Computed values

PBE0-D3(BJ)//ωB97X-D3(BJ) run on NH2⁻ formation from gaseous Ge(NH2)4 by electron-induced ion-pair dissociation, leaving Ge(NH2)3⁺ (remark: not checked against measurements) finished: thermochemical threshold energy at 0 K = 9.15 eV
ωB97M-V//ωB97X-D3(BJ) run on electron-impact cracking of GeH2(GeH3) gas to GeH(GeH3)⁺ + H + 2e⁻ (remark: not checked against measurements) finished: thermochemical threshold energy at 0 K = 10.58 eV
PBE0-D3(BJ)//ωB97X-D3(BJ) run on gas-phase ion-pair formation e⁻ + 1,3-C4H6 → C2H3⁺ + C2H3⁻ + e⁻, parent molecule: 1,3-butadiene (remark: not checked against measurements) finished: thermochemical threshold energy at 0 K = 13.05 eV
ωB97M-V//ωB97X-D3(BJ) run on CF3⁻ formation from gaseous SiH2(CF3) by electron-induced ion-pair dissociation, leaving SiH2⁺ (remark: not checked against measurements) finished: thermochemical threshold energy at 0 K = 9.77 eV